Calculations on YbPd<sub>2</sub>Al<sub>3</sub> (space group P6/mmm) with r2SCAN yield a magnetization M of 0.00 μB/atom.